DFT results

shorted capacitor of wurtzite Al0.67Sc0.33N (0001) on Mo(110) and under Ru(0001), 8 cation planes thick, ordered alloy with zigzag chains of the rarer cation, bcc Mo and hcp Ru strained to fit the film, abrupt single-domain model; PBEsol on r²SCAN+rVV10 geometries (remark: not checked against measurements); ferroelectric modulation of the two-interface mean electron barrier (P↑ minus P↓): -0.10 eV
ferroelectric Pca2_1 HfO<sub>2</sub>(001) film sandwiched between Ti-terminated TiN(111) electrodes under short-circuit conditions, 8 cation planes thick, rock-salt TiN strained to fit the film, abrupt single-domain model, polarization counted from cubic fluorite, with 1/2 O added and 1/2 H added for each outermost cation at its top interface; TASK on r²SCAN+rVV10 geometries (remark: not checked against measurements); ferroelectric modulation of the two-interface mean electron barrier (P↑ minus P↓): -0.09 eV